First-principles data

compound  symmetry  system  method  result  lab value
Ca₂CuScO₃Se  P4/nmm  -  r2SCAN meta-GGA  energy offset between the first and second valence bands 0.00 eV  -
LiMg₂RuH₇  P6₃/mmc  99Ru nuclear gamma resonance (NGR) spectrum  r2SCAN meta-GGA  Ru Mössbauer isomer shift with respect to ruthenium metal -0.11 mm/s; quadrupole coupling eQV_zz at the Ru site 0.01 mm/s; EFG Vzz (Ru) 0.07 ×10²¹ V/m²; EFG asymmetry (Ru) 0.00  -
silicon pyrophosphate  P6₃/m  -  r2SCAN meta-GGA  energy above hull (E_hull) 6 meV/atom; cohesive energy of the solid 5.63 eV per atom; volumetric mass density 2.89 g/cc  SiP2O7 (AIII, monoclinic, P21/c): density 3.046 g/cm³ (single crystal, X-ray density, X-ray diffraction)
Ba₂YUS₆  P2₁/c  -  HSE06 hybrid DFT  theoretical smallest direct gap 2.64 eV  -
Ca₅Ga₄  C2/m  -  r2SCAN meta-GGA  heat of formation -0.47 eV per atom  -
ScZr₅Rh₆  Cmmm  -  r2SCAN meta-GGA  electron occupation of the 3d subshell per scandium atom 1.7; occupied Sc 3d band center relative to the Fermi level -2.79 eV; electron occupation of the 4d subshell per zirconium atom 2.9; occupied Zr 4d band center relative to the Fermi level -3.08 eV; electron occupation of the 4d subshell per rhodium atom 8.3; occupied Rh 4d band center relative to the Fermi level -3.24 eV  -
CuClF  Pmmn  -  r2SCAN+U+rVV10  mean Bader atomic volume of copper 10.2 Å^3; mean Bader atomic volume of chlorine 29.2 Å^3; mean Bader atomic volume of fluorine 12.6 Å^3  -
Nb₃Cr₈Si₈  Pnma  -  r2SCAN meta-GGA  Nb 4d PDOS at EF (states/eV/Nb atom) 0.65; Cr 3d PDOS at EF (states/eV/Cr atom) 0.92; Si 3p PDOS at EF (states/eV/Si atom) 0.11  -